ordered Mg0.5Zn0.5Se (space group P-4m2), P in an interstitial position (P_i), alloy with an ordered atomic arrangement / G₀W₀@r²SCAN + r²SCAN+rVV10 relaxation energies (remark: a lower state may be missing; the guest may have taken a host atom's site; an unsure finite-size correction; the host's gap may be too narrow; not converged with the cell's size; not checked against measurements) / transition level above valence band (+3/+1): 0.62 eV
gaseous SiMe(vinyl), name: methyl(vinyl)silicon / G0W0@ωB97X-D3(BJ)//ωB97X-D3(BJ) (remark: not checked against measurements) / binding energy of occupied level 9 (counted from the highest, with levels of like energy grouped): 22.5 eV / binding energy of occupied level 10 (counted from the highest, with levels of like energy grouped): 24.4 eV
TaC (space group Fm-3m), free-standing 1.74 nm thick (110) film, 11 atomic layers / r2SCAN (remark: not checked against measurements) / excess energy over the bulk crystal (0 K): 0.272 eV/atom / excess energy per nominal surface area (0 K): 3.39 J/m²
Ga2O3 (amorphous), O atom (bonded to 3 Ga; 2.90 Å from the defect) at interstitial H (charge +1; as a hydroxyl; nearest metals Ga at 2.4 Å, Ga at 2.4 Å, Ga at 2.8 Å, Ga at 3.0 Å and Ga at 3.3 Å) / HSE06 on r²SCAN geometries (remark: such values missed their lab check; a learned potential made the glass) / quadrupole coupling C_Q of ¹⁷O: 5.28 MHz
hydroxylated wz-ZnO(0001) (5.6 μ-OH nm⁻²), Si atom (bonded to 2 H and 2 I, and to O of the surface) of intact adsorbed SiH2I2, at a coverage of 0.92/nm² / r²SCAN+rVV10 (remark: the slab has an unscreened polarization field; at best metastable, as a reacted form is lower; a bond of the surface opens) / shortest bond length Si-H: 1.47 Å / longest bond length Si-H: 1.50 Å / shortest bond length Si-I: 2.57 Å / longest bond length Si-I: 2.80 Å / bond length Si-O (to the surface): 1.73 Å / height above the adsorbate-free surface's top heavy atom: 1.7 Å
monoclinic HfO2 (P21/c) with compensating vacancies on 1.56% of the O sites and 6.25 cat.% La successively filling adjacent cation planes perpendicular to the b axis of the polar phase, Hf30La2O63 cell at its equilibrium lattice parameters / r²SCAN+rVV10 / effective coordination number of La: 6.3 / mean bond length of La: 2.374 Å / effective coordination number of Hf: 6.6 / mean bond length of Hf: 2.125 Å / effective coordination number of O: 3.3 / mean bond length of O: 2.132 Å
H/Si(001)-(2×1) surface, reaction Ga(CH3)3(g) + H* → Ga(CH3)2* + CH4(g) (exchange with a surface group; the two bonds swap partners) at a surface Ge atom next to Si, in-plane supercell area of 2.36 nm² / transition-state theory on HSE06-D3(BJ)//r²SCAN+rVV10 with a CCSD(T) cluster correction (remark: not checked against measurements) / log10 of the rate of crossing the barrier in s⁻¹ (from the gas at 1 Torr, per free site, 400 °C): -3.8 / log10 of the rate of crossing the barrier in s⁻¹ (from the gas at 1 Torr, per free site, 600 °C): -2.6 / log10 of the rate of crossing the barrier in s⁻¹ (from the gas at 1 Torr, per free site, 800 °C): -1.8 / log10 of the rate of crossing the barrier in s⁻¹ (from the gas at 1 Torr, per free site, 1000 °C): -1.2 / log10 of the rate constant of crossing the barrier in s⁻¹ (from the adsorbed state, 400 °C): 4.0 / log10 of the rate constant of crossing the barrier in s⁻¹ (from the adsorbed state, 600 °C): 5.9
low quartz (O2Si), substitutional Ge on the Si site neighboring substitutional Sn on the Si site (Ge_Si–Sn_Si), μ_tot(q = -1) = 1 μB, μ_tot(q = -2) = 0 μB / r2SCAN (remark: the same atoms are lower as another defect; such values missed their lab check) / emission width at 0 K (hole capture at charge -2): 0.62 eV
gas-phase dissociative electron attachment e⁻ + SeCl(OtBu) → SeCl + OtBu⁻ / r²SCAN-D4//ωB97X-D3(BJ) (remark: not checked against measurements) / thermochemical threshold energy at 0 K: 0.57 eV
the reaction CH2CH2NH2* → CHCH2NH2* + H* on Co/Si-terminated CoSi2(110) / harmonic transition-state theory on RPBE//rev-vdW-DF2 / log10 of the forward rate constant in s⁻¹ (200 °C): 4.1 / log10 of the forward rate constant in s⁻¹ (300 °C): 5.6 / log10 of the forward rate constant in s⁻¹ (400 °C): 6.8 / log10 of the backward rate constant in s⁻¹ (300 °C, per site at unit coverages): 7.7
amorphous In-Zn-O with In:Zn = 1:5, Zn atom (bonded to 4 O; 2.74 Å from the defect) at interstitial H (charge -1; as a hydroxyl; nearest metals Zn at 2.4 Å, Zn at 2.4 Å, In at 2.6 Å, Zn at 2.7 Å and In at 2.9 Å) / r2SCAN (remark: such values missed their lab check; a learned potential made the glass; it may ionize in a larger cell; metals trap two of the electrons, and in HSE06 such forms are almost never as stable as charge +1) / quadrupole coupling C_Q of ⁶⁷Zn: 18.4 MHz / field-gradient asymmetry η: 0.32
water-solvated [Mo(C6H4O2)(OH)2(H2O)2] complex, distorted octahedral, triplet, ligand bound by 2 phenolic O; ligand, in any protonation state: catecholate / ωB97M-V/SMD//B3LYP-D4 with no outer waters / intrinsic atomic orbital charge on Mo: 1.68 e / intrinsic atomic orbital charge on the catecholate ligand: -1.12 e / mean intrinsic atomic orbital charge per water ligand: 0.16 e / mean intrinsic atomic orbital charge per hydroxide ligand: -0.44 e / intrinsic atomic orbital charge on the most positive H: 0.444 e / spin population on Mo: 1.87